DFT results

Task: estimate the r2SCAN result for the neutral gold vacancy (site 2 of 2) in Ba2Au3Cu (Fmmm, No. 69) (36-site supercell).
Answer: mean outward shift of the defect site's first shell of neighbours 0.010 Å and largest shift of a host atom 0.082 Å

Q: What does rVV10 give for UCuPO (P4/nmm, No. 129)?
A: The net magnetic moment is 0.50 μB per atom.